crystal  symmetry  system  theory  computed gap at face [eV]
Al₅O₉B(110) surface  Cmc2₁  O (out of AlO₂) termination above AlO (out of AlO₂) and Al  r2SCAN meta-GGA  3.29